Calculated properties

ML NbOCl₂ (structure type: NbOI₂), at +2% strain along the metal-oxygen chain axis with the other axis held, relaxed from a polar start by r2SCAN+rVV10 (remark: not checked against measurements) → 2D stress along the metal-oxygen chain axis (positive if tensile) 1.98 N/m, 2D stress along the halogen-bridged axis (positive if tensile) 0.11 N/m